G0W0@ωB97X-D3(BJ)//ωB97X-D3(BJ) run on gaseous SiCl4(PMe3), name: tetrachloro(trimethylphosphine)silicon (remark: not checked against measurements) finished: binding energy of occupied level 14 counted down from the HOMO, degenerate levels counted once = 23.4 eV, binding energy of occupied level 15 counted down from the HOMO, degenerate levels counted once = 23.9 eV, binding energy of occupied level 16 counted down from the HOMO, degenerate levels counted once = 24.8 eV, binding energy of occupied level 17 counted down from the HOMO, degenerate levels counted once = 25.2 eV, binding energy of occupied level 18 counted down from the HOMO, degenerate levels counted once = 26.0 eV
G0W0@ωB97X-D3(BJ)//ωB97X-D3(BJ) run on gaseous [InCl3]2, name: indium trichloride dimer (remark: not checked against measurements) finished: binding energy of occupied level 14 counted down from the HOMO, degenerate levels counted once = 26.9 eV, binding energy of occupied level 15 counted down from the HOMO, degenerate levels counted once = 26.9 eV, binding energy of occupied level 16 counted down from the HOMO, degenerate levels counted once = 27.2 eV
G0W0@ωB97X-D3(BJ)//ωB97X-D3(BJ) run on gaseous InMe2(hfac), name: (hexafluoroacetylacetonato)dimethylindium (remark: not checked against measurements) finished: binding energy of occupied level 14 counted down from the HOMO, degenerate levels counted once = 17.0 eV, binding energy of occupied level 15 counted down from the HOMO, degenerate levels counted once = 17.0 eV, binding energy of occupied level 16 counted down from the HOMO, degenerate levels counted once = 17.1 eV, binding energy of occupied level 17 counted down from the HOMO, degenerate levels counted once = 18.4 eV, binding energy of occupied level 18 counted down from the HOMO, degenerate levels counted once = 18.6 eV, binding energy of occupied level 19 counted down from the HOMO, degenerate levels counted once = 20.5 eV
G0W0@ωB97X-D3(BJ)//ωB97X-D3(BJ) run on gaseous SnF4(thf), name: tetrafluoro(tetrahydrofuran)tin (remark: not checked against measurements) finished: binding energy of occupied level 14 counted down from the HOMO, degenerate levels counted once = 17.8 eV, binding energy of occupied level 15 counted down from the HOMO, degenerate levels counted once = 18.4 eV, binding energy of occupied level 16 counted down from the HOMO, degenerate levels counted once = 19.2 eV, binding energy of occupied level 17 counted down from the HOMO, degenerate levels counted once = 21.1 eV, binding energy of occupied level 18 counted down from the HOMO, degenerate levels counted once = 21.2 eV, binding energy of occupied level 19 counted down from the HOMO, degenerate levels counted once = 25.2 eV
G0W0@ωB97X-D3(BJ)//ωB97X-D3(BJ) run on gaseous AlMe2(CH2Ph), name: (benzyl)dimethylaluminium (remark: not checked against measurements) finished: binding energy of occupied level 14 counted down from the HOMO, degenerate levels counted once = 19.6 eV, binding energy of occupied level 15 counted down from the HOMO, degenerate levels counted once = 21.4 eV, binding energy of occupied level 16 counted down from the HOMO, degenerate levels counted once = 21.7 eV, binding energy of occupied level 17 counted down from the HOMO, degenerate levels counted once = 23.4 eV, binding energy of occupied level 18 counted down from the HOMO, degenerate levels counted once = 24.1 eV, binding energy of occupied level 19 counted down from the HOMO, degenerate levels counted once = 26.4 eV
G0W0@ωB97X-D3(BJ)//ωB97X-D3(BJ) run on gaseous SiMe3(iBu), name: isobutyltrimethylsilane (remark: not checked against measurements) finished: binding energy of occupied level 14 counted down from the HOMO, degenerate levels counted once = 21.8 eV, binding energy of occupied level 15 counted down from the HOMO, degenerate levels counted once = 22.2 eV, binding energy of occupied level 16 counted down from the HOMO, degenerate levels counted once = 22.9 eV, binding energy of occupied level 17 counted down from the HOMO, degenerate levels counted once = 25.2 eV